Compound; Space group; Case; Functional; Remark; Result
In2GaAs2Sb; P3m1, trigonal; Sn_In center (next to 4 As), doped with 12.5% tin; LAK; -; density of electronic states g(E) within roughly 0.4 eV on either side of the Fermi level 0.114 states/eV per atom
LiSbO3; R-3; -; SevenNet-l3i5 (machine-learned potential); -; formation energy from the elements -1.69 eV atom⁻¹
MgCdZnO3; P-3m1, trigonal; neutral Va_Mg center, supercell of 48 atoms; LDA; -; "total spin magnetic moment of the cell 1.923 μ_B; largest local spin magnetic moment μ_spin 0.200 μ_B"
Sn2S2SeTe; P3m1, trigonal; neutral Va_Te center, supercell of 24 atoms; PBE+D3(BJ); -; density of electronic states g(E) within roughly 0.4 eV on either side of the Fermi level 0.308 states/eV per atom
Hf2V2S3Se5; -; sheet; LDA; doubtful; WF 5.62 eV
rock-salt TiN; Fm-3m; neutral N vacancy, 32-atom cell, Ti-rich; PET-OMat-S (machine-learned potential); -; ΔE_f -0.84 eV
LaSi; Cmcm, orthorhombic; Zr_La center (15-fold site), doped with 6.25% zirconium; PBE; -; "lattice constant a 4.518 angstrom; b-axis length 13.48 angstrom; lattice parameter c 6.597 angstrom; average distance from the dopant site to its 15 nearest neighbors 3.384 angstrom; relative change in volume per atom -1.980 %"
TaV2C3; Immm, orthorhombic; -; PBEsol; doubtful: it includes the strain energy of another functional's geometry; formation energy from the elements -0.50 eV atom⁻¹